Relaxed structures from a DFT study of a Ge vacancy near the interface of SiO2 on Si0.75Ge0.25(001) strained to Si

They can include metastable forms and reference structures, such as a clean host or a free molecule. Learned potentials proposed many of the starting structures, and made any amorphous part.

A periodic cell (Ge19H6O69Si113, charge -1, net moment 1 μB), relaxed in HSE06:
207
Lattice="10.8886 0 0 0 10.8886 0 0.5327 0.1803 30.2467" pbc="T T T"
O 2.795 8.204 0.168
O 8.339 2.676 0.278
Si 1.663 7.095 0.641
Si 3.923 9.319 0.642
Si 4.415 4.119 0.67
Si 1.301 1.285 0.755
Si 7.241 1.564 0.818
Si 7.474 7.387 0.791
Si 9.164 9.12 0.797
Si 9.447 3.756 0.855
Si 2.835 5.422 1.884
Si 5.569 8.208 1.928
Si 2.825 0.029 2.014
Si 8.335 5.506 1.964
Si 0.102 8.197 2.012
Si 5.691 2.798 2.109
Si 8.285 10.845 2.146
Si 0.052 2.6 2.214
Si 1.512 4.069 3.346
Si 4.266 6.751 3.279
Si 4.217 1.407 3.357
Si 6.977 4.229 3.44
Si 9.668 6.802 3.384
Si 1.48 9.544 3.388
Si 6.848 9.505 3.416
Si 9.604 1.293 3.559
Si 2.939 2.82 4.745
Si 8.084 7.959 4.737
Si 2.913 8.145 4.655
Si 8.289 2.803 4.787
Ge 0.119 5.42 4.768
Ge 5.522 10.883 4.797
Ge 5.861 5.833 4.879
Ge 10.967 10.777 4.871
Ge 1.528 1.396 6.125
Si 4.339 4.231 6.078
Ge 1.545 6.83 6.129
Si 9.497 9.359 6.129
Ge 6.932 1.412 6.174
Si 9.523 4.205 6.198
Si 4.304 9.348 6.15
Si 5.55 2.803 7.512
Si 10.963 2.777 7.533
Si 2.91 5.438 7.51
Si 8.058 5.691 7.524
Si 5.798 7.906 7.508
Si 10.974 8.148 7.499
Si 2.908 10.814 7.506
Si 8.288 10.845 7.513
Si 4.2 1.389 8.821
Si 1.526 4.069 8.85
Si 1.478 9.501 8.841
Si 9.628 1.36 8.871
Si 6.945 4.116 8.88
Si 4.237 6.809 8.895
Si 9.627 6.8 8.869
Si 6.932 9.476 8.864
Si 2.883 2.726 10.234
Ge 11.008 5.396 10.231
Si 2.857 8.198 10.235
Si 8.324 8.179 10.236
Ge 5.529 10.895 10.215
Si 8.302 2.747 10.252
Ge 5.555 5.41 10.307
Ge 11.004 10.862 10.255
Ge 1.536 1.366 11.649
Ge 1.516 6.79 11.641
Si 9.617 9.489 11.642
Si 4.162 9.57 11.643
Ge 6.892 1.407 11.664
Si 4.202 4.043 11.688
Si 9.659 4.058 11.667
Ge 6.977 6.829 11.674
Si 11.039 2.717 13.014
Si 2.905 5.424 13.047
Si 10.948 8.108 12.991
Si 5.55 8.238 12.964
Si 8.23 10.828 12.968
Si 5.532 2.764 13.14
Si 8.337 5.425 13.065
Si 2.861 10.9 13.106
Si 9.614 1.294 14.226
Si 4.264 6.887 14.341
Si 1.427 9.434 14.3
Si 1.547 4.052 14.379
Si 6.872 9.526 14.397
Si 4.178 1.411 14.54
Si 6.974 4.129 14.467
Si 9.641 6.8 14.466
Si 10.891 10.751 15.562
Si 8.371 2.65 15.665
Si 2.809 8.155 15.681
Ge 11.086 5.411 15.779
Ge 5.768 5.739 15.81
Si 8.25 8.207 15.774
Si 3.01 2.968 15.916
Ge 5.577 10.91 15.882
O 1.047 0.86 16.334
Si 10.065 3.624 16.942
Si 4.201 4.597 17.045
Si 9.4 9.745 17.048
Si 7.3 1.163 17.117
Si 1.812 6.566 17.09
Si 3.961 9.603 17.08
Si 0.794 2.018 17.433
O 2.302 2.627 17.416
Ge 6.927 7.174 17.487
O 3.024 5.599 17.618
O 8.367 10.903 17.613
H 3.031 10.527 17.783
O 5.022 3.978 18.31
H 9.626 4.003 18.296
O 6.812 2.022 18.419
O 1.093 7.202 18.406
O 9.988 8.955 18.363
Si 5.335 8.565 18.608
O 11.189 1.282 18.786
Si 6.316 3.411 19.078
O 7.54 4.481 19.146
Si 10.627 7.678 19.131
O 9.584 6.427 19.187
Si 8.005 6.032 19.374
O 5.925 9.859 19.454
O 4.759 7.545 19.769
Si 10.91 1.277 20.368
O 5.827 3.117 20.575
O 11.046 8.17 20.614
O 9.324 1.215 20.743
O 0.658 2.632 20.941
Si 5.632 10.424 20.945
O 4.639 0.804 21.005
O 7.752 6.328 20.967
O 0.688 10.806 20.959
O 3.249 2.986 21.239
Si 4.709 2.359 21.447
Si 4.574 7.688 21.375
Si 10.922 9.458 21.577
O 7.03 10.914 21.561
O 1.596 4.985 21.668
O 3.055 7.277 21.735
Si 8.585 0.262 21.838
Si 1.786 3.367 21.819
O 4.927 9.221 21.779
O 9.339 9.722 21.817
O 5.546 6.713 22.206
Si 7.035 6.13 22.411
Si 2.338 6.099 22.576
O 6.982 4.572 22.868
O 5.214 2.546 22.973
O 0.76 9.178 22.979
O 8.733 0.927 23.291
O 1.552 2.836 23.32
O 3.476 5.28 23.377
O 7.743 6.967 23.603
O 1.34 6.733 23.666
Si 6.203 3.509 23.82
H 1.988 3.257 24.066
Si 0.664 8.106 24.178
O 10.027 7.788 24.516
O 7.21 2.564 24.648
Si 8.091 1.212 24.738
O 5.335 4.349 24.895
Si 3.927 5.125 24.91
Si 8.593 7.244 24.954
O 7.182 10.823 25.186
O 1.385 8.692 25.474
O 2.749 4.217 25.562
O 4.074 6.573 25.586
O 9.328 1.469 25.74
O 8.747 5.849 25.771
O 7.944 8.39 25.904
O 5.434 8.844 25.988
H 2.852 10.634 26.14
Si 6.875 9.577 26.188
O 0.761 2.709 26.412
Si 4.539 7.672 26.684
Si 2.143 9.466 26.675
Si 10.154 2.253 26.881
Si 2.035 3.587 26.872
O 9.35 3.627 27.212
Si 8.973 5.207 27.245
O 3.225 8.401 27.282
O 3.121 2.647 27.6
O 5.287 4.18 27.667
O 6.914 10.206 27.683
O 1.624 4.811 27.825
O 5.39 6.853 27.798
O 1.063 9.965 27.769
O 5.378 1.476 27.984
O 10.181 6.031 27.962
O 10.334 1.191 28.091
O 7.595 5.383 28.056
Si 4.576 2.846 28.275
Si 6.018 5.464 28.361
Si 6.135 0.258 28.757
Si 0.577 5.528 28.825
Si 11.028 10.791 28.813
O 9.939 9.784 29.463
O 5.058 10.228 29.539
O 1.372 6.719 29.562
H 7.753 7.348 29.593
O 7.185 0.949 29.757
O 10.917 4.419 29.849
O 4.438 3.14 29.855
O 5.776 5.371 29.959
O 1.014 0.402 30.061
H 2.406 2.445 30.077

A periodic cell (Ge19H6O69Si113, charge -1, net moment 1 μB), relaxed in HSE06:
207
Lattice="10.8886 0 0 0 10.8886 0 0.5327 0.1803 30.2467" pbc="T T T"
O 2.829 8.114 0.172
O 8.369 2.458 0.394
Si 1.675 7.028 0.645
Si 4.433 4.085 0.67
Si 3.923 9.256 0.666
Si 1.298 1.239 0.757
Si 7.456 7.322 0.816
Si 9.136 9.051 0.841
Si 7.22 1.397 0.938
Si 9.427 3.632 0.883
Si 2.837 5.363 1.892
Si 8.325 5.428 1.954
Si 0.117 8.153 1.986
Si 5.57 8.154 1.983
Si 2.806 10.864 2.019
Si 5.689 2.752 2.118
Si 0.047 2.515 2.247
Si 8.209 10.628 2.338
Si 4.215 1.365 3.335
Si 1.527 4.003 3.33
Si 4.208 6.732 3.294
Si 9.764 6.672 3.287
Si 1.429 9.516 3.399
Si 6.986 4.173 3.453
Si 9.573 1.202 3.581
Si 6.804 9.2 3.699
Si 2.915 2.744 4.749
Si 2.882 8.167 4.664
Si 8.311 2.759 4.79
Ge 0.184 5.389 4.764
Ge 5.721 5.676 4.834
Ge 5.519 10.875 4.802
Ge 10.871 10.668 4.925
Si 7.306 7.504 5.778
Ge 1.455 1.365 6.125
Si 4.278 4.17 6.104
Ge 1.534 6.86 6.142
Ge 6.941 1.403 6.183
Si 9.645 4.112 6.163
Si 9.377 9.243 6.233
Si 4.124 9.542 6.158
Si 8.314 5.71 7.283
Si 5.675 8.283 7.392
Si 2.836 0.045 7.534
Si 5.582 2.826 7.513
Si 11.016 2.776 7.532
Si 2.918 5.482 7.506
Si 11.016 8.212 7.544
Si 8.333 10.902 7.552
Si 7.008 4.252 8.737
Si 4.206 1.451 8.834
Si 1.543 4.111 8.85
Si 9.671 6.831 8.847
Si 4.302 6.897 8.795
Si 9.653 1.427 8.891
Si 1.5 9.564 8.877
Si 6.921 9.606 8.887
Ge 5.531 0.089 10.247
Si 2.899 2.789 10.236
Si 8.318 2.87 10.188
Ge 11.023 5.439 10.227
Ge 5.611 5.494 10.215
Si 8.312 8.212 10.177
Si 2.922 8.251 10.196
Ge 11.006 10.912 10.269
Ge 1.553 1.417 11.644
Ge 6.918 1.516 11.628
Si 4.248 4.128 11.631
Ge 1.555 6.849 11.599
Si 9.606 9.523 11.606
Si 4.182 9.618 11.648
Si 9.672 4.113 11.661
Ge 6.994 6.881 11.65
Si 10.966 8.157 12.95
Si 8.238 10.894 12.924
Si 11.049 2.762 13.001
Si 2.936 5.483 13.009
Si 8.351 5.48 13.049
Si 5.572 8.283 12.952
Si 5.549 2.841 13.112
Si 2.871 10.947 13.099
Si 9.627 1.333 14.208
Si 1.573 4.103 14.344
Si 4.282 6.935 14.326
Si 1.432 9.48 14.281
Si 9.664 6.852 14.438
Si 6.891 9.585 14.37
Si 4.196 1.467 14.514
Si 6.991 4.183 14.452
Si 8.38 2.691 15.644
Si 10.897 10.788 15.551
Ge 11.105 5.454 15.746
Si 2.818 8.199 15.659
Si 8.268 8.257 15.748
Ge 5.779 5.78 15.797
Si 3.02 3.015 15.896
Ge 5.587 10.957 15.859
O 1.055 0.897 16.322
Si 10.079 3.667 16.913
Si 4.21 4.639 17.03
Si 9.409 9.786 17.039
Si 7.309 1.203 17.099
Si 1.821 6.609 17.066
Si 3.975 9.642 17.059
Si 0.801 2.057 17.419
O 2.308 2.67 17.393
Ge 6.944 7.21 17.467
O 3.034 5.646 17.601
O 8.376 10.946 17.601
H 3.048 10.564 17.77
O 5.023 4.017 18.299
H 9.639 4.061 18.263
O 6.811 2.057 18.4
O 1.096 7.241 18.38
O 9.989 8.991 18.356
Si 5.343 8.588 18.589
O 11.192 1.322 18.774
Si 6.315 3.442 19.064
O 7.542 4.509 19.13
Si 10.634 7.71 19.115
O 9.591 6.459 19.177
Si 8.014 6.058 19.364
O 5.932 9.88 19.437
O 4.771 7.564 19.753
Si 10.911 1.302 20.357
O 5.824 3.139 20.559
O 11.063 8.192 20.598
O 9.328 1.239 20.744
O 0.659 2.653 20.935
Si 5.635 10.441 20.928
O 0.689 10.828 20.944
O 4.639 0.818 20.983
O 7.766 6.33 20.964
O 3.251 3 21.236
Si 4.712 2.372 21.431
Si 4.588 7.699 21.36
O 7.031 10.936 21.542
Si 10.925 9.478 21.562
O 1.603 5.002 21.663
O 3.073 7.281 21.73
Si 8.585 0.274 21.826
Si 1.788 3.384 21.814
O 4.938 9.233 21.763
O 9.339 9.733 21.786
O 5.56 6.722 22.194
Si 7.045 6.129 22.406
Si 2.346 6.112 22.574
O 6.981 4.573 22.871
O 5.222 2.543 22.957
O 0.749 9.2 22.972
O 8.722 0.907 23.294
O 1.548 2.849 23.314
O 3.468 5.28 23.387
O 7.76 6.958 23.6
O 1.345 6.756 23.654
Si 6.204 3.501 23.817
H 1.976 3.267 24.065
Si 0.667 8.126 24.172
O 10.034 7.8 24.528
O 7.206 2.549 24.647
Si 8.08 1.19 24.74
O 5.326 4.331 24.893
Si 3.918 5.107 24.918
Si 8.605 7.234 24.955
O 7.167 10.806 25.202
O 1.402 8.714 25.461
O 2.742 4.197 25.576
O 4.066 6.552 25.6
O 9.322 1.435 25.738
O 8.773 5.837 25.769
O 7.934 8.367 25.906
O 5.421 8.823 26.017
Si 6.868 9.553 26.202
H 2.822 10.637 26.259
O 0.774 2.645 26.414
Si 4.527 7.644 26.703
Si 2.116 9.437 26.718
Si 10.157 2.209 26.878
Si 2.048 3.524 26.878
O 9.36 3.592 27.195
Si 8.985 5.174 27.235
O 3.204 8.36 27.302
O 3.157 2.584 27.577
O 5.306 4.132 27.673
O 6.923 10.165 27.704
O 5.383 6.812 27.806
O 0.996 9.869 27.803
O 1.622 4.709 27.871
O 7.603 5.353 28.04
O 10.197 5.976 27.971
O 10.322 1.148 28.091
O 5.418 1.437 28.051
Si 4.593 2.803 28.288
Si 6.028 5.426 28.357
Si 6.144 0.186 28.802
Si 10.991 10.748 28.837
Si 0.562 5.431 28.854
O 9.88 9.795 29.529
O 1.366 6.613 29.597
H 7.711 7.305 29.62
O 5.047 10.151 29.55
O 10.851 4.317 29.848
O 7.185 0.808 29.854
O 4.416 3.123 29.859
O 5.799 5.328 29.958
O 1.019 0.359 30.054
H 2.391 2.417 30.09

A periodic cell (Ge19H6O69Si113, charge -2), relaxed in HSE06:
207
Lattice="10.8886 0 0 0 10.8886 0 0.5327 0.1803 30.2467" pbc="T T T"
O 2.731 8.25 0.229
O 8.263 2.78 0.321
Si 4.385 4.157 0.706
Si 1.593 7.136 0.694
Si 3.891 9.347 0.689
Si 1.267 1.342 0.757
Si 7.428 7.432 0.843
Si 9.121 9.162 0.823
Si 7.194 1.642 0.868
Si 9.374 3.843 0.932
Si 2.776 5.444 1.893
Si 2.793 0.084 2.01
Si 5.536 8.238 1.999
Si 8.269 5.59 2.091
Si 10.9 8.221 2.094
Si 8.253 0.016 2.151
Si 10.889 2.642 2.218
Si 5.657 2.887 2.188
Si 4.179 6.776 3.308
Si 4.167 1.466 3.359
Si 1.441 4.114 3.363
Si 1.436 9.598 3.38
Si 6.827 9.594 3.452
Si 9.56 1.348 3.578
Si 6.923 4.321 3.581
Si 9.536 6.896 3.569
Si 2.863 8.208 4.648
Si 2.844 2.808 4.741
Ge 5.457 0.059 4.793
Si 8.263 2.839 4.844
Ge 10.959 5.458 4.812
Ge 10.972 10.852 4.863
Ge 5.556 5.756 5.022
Si 8.001 8.194 4.977
Si 4.202 4.112 6.144
Ge 1.558 6.837 6.136
Si 4.375 9.288 6.104
Ge 1.54 1.375 6.162
Ge 6.924 1.4 6.194
Si 9.579 9.478 6.183
Si 9.546 4.185 6.26
Si 6.217 7.575 6.842
Si 5.553 2.771 7.544
Si 8.068 5.659 7.532
Si 10.994 8.142 7.511
Si 2.966 10.751 7.461
Si 10.995 2.755 7.553
Si 2.903 5.442 7.552
Si 8.308 10.869 7.561
Si 6.953 9.282 8.648
Si 4.453 6.831 8.666
Si 4.231 1.313 8.817
Si 1.544 9.461 8.827
Si 9.671 1.349 8.898
Si 1.551 4.041 8.871
Si 6.992 4.071 8.891
Si 9.665 6.746 8.863
Si 2.996 8.122 10.11
Ge 5.601 10.745 10.094
Si 2.926 2.678 10.219
Ge 5.574 5.404 10.239
Ge 11.04 5.365 10.238
Si 8.347 8.149 10.172
Ge 11.056 10.816 10.237
Si 8.333 2.708 10.265
Ge 1.568 1.334 11.635
Ge 6.915 1.307 11.598
Si 4.251 4.018 11.643
Ge 1.605 6.768 11.572
Ge 7.007 6.798 11.627
Si 9.649 9.44 11.597
Si 4.208 9.513 11.584
Si 9.683 4.034 11.67
Si 11.006 8.071 12.934
Si 5.585 8.2 12.93
Si 8.273 10.777 12.936
Si 11.069 2.685 12.999
Si 2.948 5.387 13.01
Si 8.358 5.405 13.043
Si 5.569 2.707 13.078
Si 2.907 10.853 13.06
Si 9.643 1.256 14.2
Si 4.295 6.854 14.311
Si 1.461 9.405 14.266
Si 1.582 4.026 14.35
Si 6.998 4.086 14.425
Si 9.681 6.777 14.426
Si 6.905 9.487 14.367
Si 4.211 1.376 14.501
Si 10.918 10.712 15.537
Si 8.396 2.617 15.633
Ge 11.117 5.387 15.747
Si 2.835 8.12 15.655
Si 8.276 8.168 15.749
Ge 5.79 5.698 15.78
Ge 5.613 10.882 15.85
Si 3.038 2.934 15.886
O 1.056 0.807 16.353
Si 10.087 3.602 16.904
Si 4.223 4.565 17.02
Si 3.99 9.578 17.043
Si 9.418 9.711 17.018
Si 7.329 1.137 17.095
Si 1.834 6.536 17.072
Si 0.811 1.998 17.413
O 2.324 2.595 17.388
Ge 6.941 7.142 17.468
O 3.046 5.566 17.604
O 8.399 10.878 17.597
H 3.063 10.502 17.752
O 5.045 3.951 18.294
H 9.642 3.985 18.258
O 10.011 8.928 18.342
O 6.843 1.999 18.404
O 1.111 7.164 18.398
Si 5.348 8.545 18.586
O 11.209 1.307 18.797
Si 6.339 3.386 19.06
Si 10.645 7.653 19.114
O 7.56 4.458 19.156
O 9.597 6.407 19.196
Si 8.014 6.016 19.368
O 5.93 9.841 19.445
O 4.75 7.54 19.758
Si 10.917 1.277 20.37
O 5.841 3.092 20.559
O 11.055 8.159 20.6
O 9.33 1.217 20.75
Si 5.631 10.414 20.929
O 0.686 10.795 20.95
O 4.636 0.794 20.999
O 0.665 2.615 20.983
O 7.755 6.318 20.967
O 3.26 2.987 21.238
Si 4.718 2.351 21.434
Si 4.566 7.685 21.36
O 7.027 10.913 21.548
Si 10.915 9.447 21.558
O 1.598 4.976 21.689
O 3.05 7.273 21.738
Si 8.582 0.257 21.831
Si 1.802 3.36 21.837
O 4.923 9.216 21.769
O 9.332 9.714 21.796
O 5.538 6.71 22.194
Si 7.029 6.138 22.407
Si 2.332 6.102 22.588
O 6.967 4.587 22.884
O 5.219 2.544 22.963
O 0.738 9.175 22.973
O 8.72 0.909 23.293
O 1.594 2.831 23.346
O 3.464 5.291 23.404
O 7.725 6.99 23.6
O 1.323 6.74 23.668
Si 6.189 3.514 23.824
H 1.995 3.281 24.093
Si 0.644 8.112 24.179
O 10.009 7.792 24.529
O 7.21 2.575 24.642
Si 8.092 1.225 24.74
O 5.306 4.33 24.907
Si 3.921 5.147 24.938
Si 8.566 7.263 24.961
O 7.182 10.85 25.219
O 1.37 8.707 25.469
O 2.724 4.291 25.623
O 4.11 6.606 25.581
O 9.339 1.506 25.722
O 8.699 5.865 25.775
O 7.926 8.414 25.914
O 5.423 8.889 26.038
Si 6.872 9.612 26.23
H 2.834 10.642 26.152
O 0.748 2.755 26.443
Si 4.532 7.698 26.706
Si 2.116 9.477 26.682
Si 10.139 2.283 26.89
Si 2.015 3.635 26.927
O 9.322 3.652 27.215
Si 8.947 5.234 27.252
O 3.196 8.404 27.284
O 3.107 2.687 27.63
O 5.281 4.195 27.695
O 6.921 10.248 27.722
O 5.372 6.872 27.818
O 1.028 9.98 27.762
O 1.589 4.825 27.914
O 10.167 6.071 27.93
O 5.336 1.479 28.007
O 10.3 1.208 28.087
O 7.579 5.412 28.078
Si 4.564 2.865 28.311
Si 6.002 5.485 28.391
Si 6.114 0.284 28.801
Si 11.006 10.814 28.82
Si 0.527 5.594 28.866
O 9.928 9.808 29.482
O 1.317 6.8 29.58
O 5.061 10.218 29.57
H 7.722 7.342 29.65
O 7.127 1.031 29.799
O 4.444 3.155 29.89
O 10.806 4.548 29.912
O 1.014 0.453 30.035
O 5.747 5.402 29.983
H 2.357 2.523 30.089

A periodic cell (Ge19H6O69Si113, charge -3, net moment 1 μB), relaxed in HSE06:
207
Lattice="10.8886 0 0 0 10.8886 0 0.5327 0.1803 30.2467" pbc="T T T"
O 2.828 8.209 0.159
O 8.34 2.713 0.281
Si 4.432 4.135 0.711
Si 1.686 7.112 0.654
Si 3.951 9.316 0.683
Si 1.313 1.298 0.773
Si 7.253 1.597 0.846
Si 7.476 7.391 0.841
Si 9.164 9.123 0.829
Si 9.438 3.789 0.899
Si 2.851 5.442 1.905
Si 2.836 0.035 2.027
Si 8.337 5.528 2.038
Si 0.113 8.192 2.02
Si 5.582 8.209 1.995
Si 0.05 2.605 2.225
Si 5.716 2.834 2.156
Si 8.272 10.854 2.16
Si 1.525 4.071 3.349
Si 4.286 6.734 3.348
Si 4.232 1.418 3.366
Si 9.669 6.856 3.44
Si 1.472 9.553 3.392
Si 6.965 4.278 3.535
Si 6.905 9.482 3.479
Si 9.603 1.289 3.568
Si 2.9 8.158 4.654
Si 2.933 2.808 4.756
Si 8.302 2.8 4.799
Ge 0.125 5.413 4.763
Ge 5.526 10.878 4.796
Si 8.07 7.911 4.87
Ge 10.971 10.781 4.889
Ge 5.869 5.886 5.07
Ge 1.532 1.395 6.124
Si 4.309 4.201 6.073
Ge 1.546 6.825 6.13
Si 9.509 9.361 6.112
Ge 6.932 1.409 6.178
Si 9.594 4.139 6.215
Si 4.233 9.408 6.157
Si 8.116 5.629 7.373
Si 5.708 7.938 7.361
Si 10.994 2.737 7.526
Si 5.544 2.8 7.512
Si 2.902 5.423 7.51
Si 10.966 8.14 7.495
Si 2.877 10.838 7.498
Si 8.284 10.825 7.506
Si 4.204 1.38 8.82
Si 6.994 4.125 8.819
Si 9.605 6.745 8.809
Si 4.233 6.842 8.846
Si 6.88 9.435 8.794
Si 1.472 9.492 8.834
Si 9.619 1.347 8.862
Si 1.52 4.061 8.852
Si 2.887 2.723 10.222
Si 8.285 2.741 10.23
Ge 5.569 5.417 10.229
Ge 10.994 5.399 10.214
Si 8.3 8.148 10.161
Si 2.851 8.181 10.22
Ge 10.991 10.847 10.242
Ge 5.541 10.871 10.192
Ge 1.531 1.357 11.628
Ge 6.887 1.393 11.647
Si 9.651 4.049 11.645
Si 4.221 4.055 11.646
Ge 1.508 6.78 11.63
Ge 6.97 6.819 11.637
Si 9.589 9.457 11.594
Si 4.159 9.56 11.622
Si 5.546 8.225 12.94
Si 8.226 10.806 12.942
Si 11.033 2.709 12.992
Si 2.913 5.418 13.02
Si 8.327 5.417 13.039
Si 10.929 8.098 12.966
Si 5.528 2.764 13.112
Si 2.856 10.89 13.086
Si 9.612 1.276 14.201
Si 4.261 6.879 14.323
Si 1.413 9.427 14.277
Si 1.549 4.046 14.353
Si 6.967 4.121 14.444
Si 9.628 6.792 14.445
Si 6.866 9.512 14.377
Si 4.171 1.409 14.517
Si 10.883 10.739 15.548
Si 8.364 2.636 15.635
Si 2.8 8.146 15.66
Ge 11.084 5.407 15.752
Ge 5.763 5.73 15.796
Si 8.239 8.194 15.762
Si 3.005 2.963 15.897
Ge 5.573 10.906 15.86
O 1.033 0.829 16.359
Si 10.055 3.618 16.909
Si 4.195 4.593 17.029
Si 9.386 9.736 17.027
Si 7.296 1.157 17.097
Si 1.806 6.557 17.07
Si 3.958 9.594 17.06
Si 0.784 2.02 17.417
O 2.292 2.624 17.404
Ge 6.916 7.168 17.482
O 3.017 5.593 17.617
O 8.362 10.898 17.611
H 3.036 10.511 17.786
O 5.011 3.976 18.309
H 9.615 3.992 18.268
O 6.811 2.02 18.408
O 1.087 7.192 18.396
O 9.979 8.953 18.356
Si 5.328 8.559 18.594
O 11.188 1.319 18.799
Si 6.31 3.407 19.063
Si 10.62 7.673 19.112
O 7.532 4.477 19.16
O 9.579 6.421 19.192
Si 7.994 6.035 19.366
O 5.914 9.852 19.458
O 4.747 7.549 19.773
Si 10.904 1.284 20.371
O 5.821 3.104 20.564
O 11.042 8.167 20.6
O 9.318 1.218 20.75
Si 5.627 10.416 20.944
O 4.632 0.795 21.018
O 0.649 2.623 20.986
O 7.754 6.328 20.971
O 0.679 10.805 20.951
O 3.245 2.977 21.25
Si 4.709 2.354 21.445
Si 4.572 7.685 21.374
Si 10.916 9.453 21.561
O 7.025 10.911 21.563
O 1.598 4.979 21.687
O 3.055 7.273 21.748
Si 8.58 0.26 21.838
Si 1.789 3.361 21.843
O 4.927 9.216 21.789
O 9.334 9.718 21.81
O 5.545 6.709 22.208
Si 7.037 6.133 22.411
Si 2.337 6.098 22.591
O 6.983 4.575 22.872
O 5.218 2.547 22.97
O 0.758 9.176 22.964
O 8.731 0.919 23.294
O 1.571 2.837 23.349
O 3.473 5.282 23.396
O 7.741 6.971 23.607
O 1.329 6.735 23.669
Si 6.204 3.51 23.823
H 1.995 3.264 24.099
Si 0.661 8.115 24.175
O 10.021 7.808 24.51
O 7.214 2.564 24.643
Si 8.099 1.214 24.745
O 5.334 4.346 24.896
Si 3.929 5.13 24.93
Si 8.593 7.252 24.961
O 7.189 10.827 25.194
O 1.393 8.707 25.46
O 2.75 4.229 25.583
O 4.09 6.584 25.587
O 9.342 1.486 25.73
O 8.761 5.857 25.768
O 7.943 8.398 25.908
O 5.439 8.855 26.008
Si 6.88 9.59 26.214
H 2.852 10.635 26.152
O 0.774 2.71 26.424
Si 4.545 7.677 26.701
Si 2.136 9.47 26.684
Si 10.163 2.258 26.892
Si 2.041 3.594 26.903
O 9.36 3.638 27.201
Si 8.987 5.22 27.252
O 3.218 8.398 27.276
O 3.136 2.659 27.615
O 5.299 4.183 27.674
O 6.93 10.229 27.695
O 1.616 4.813 27.845
O 5.395 6.852 27.801
O 1.041 9.963 27.753
O 10.198 6.048 27.948
O 5.375 1.474 27.996
O 7.6 5.394 28.041
O 10.326 1.187 28.085
Si 4.59 2.853 28.306
Si 6.029 5.465 28.381
Si 6.151 0.273 28.791
Si 11.028 10.794 28.83
Si 0.581 5.554 28.853
O 1.396 6.748 29.548
O 9.946 9.793 29.48
H 7.756 7.346 29.639
O 5.096 10.223 29.565
O 7.2 0.999 29.756
O 4.463 3.154 29.876
O 10.893 4.467 29.872
O 1.054 0.427 30.027
O 5.794 5.374 29.968
H 2.417 2.468 30.103
